Simulation summary

1. monoclinic HfO2 (P21/c), interstitial Ir, charge +3, atom: Hf with 7 O at 2.03 to 2.29 Å and 1 Ir at 2.60 Å, 2.6 Å from the defect: r2SCAN meta-GGA net Bader charge on Hf in the ground state 2.57 e, Hf Bader charge variation ΔQ with respect to the perfect lattice -0.08 e